* C5H9NO6S (P-1): r2SCAN+rVV10 formation energy relative to the convex hull 127 meV per atom, cohesive energy Ec 4.54 eV atom⁻¹, density ρ 1.71 g/cm³
* Ag3CrF8 (C222): r2SCAN+U Ag 4d orbital occupancy per atom 9.6, silver 4d band centre (filled states only, Fermi level at zero) -2.06 eV, Cr 3d orbital occupancy per atom 3.8, chromium 3d band centre (filled states only, Fermi level at zero) -2.55 eV, F 2p orbital occupancy per atom 5.6, fluorine 2p band centre (filled states only, Fermi level at zero) -3.97 eV
* CsLiTiBr6 (P312): r2SCAN+rVV10 calculated smallest direct band-gap energy Eg,dir 1.97 eV
* Nb2CrIr9 (P4/mmm), 193Ir Mössbauer spectrum: DFT (r2SCAN) mean IS (vs. metallic Ir) 0.59 mm/s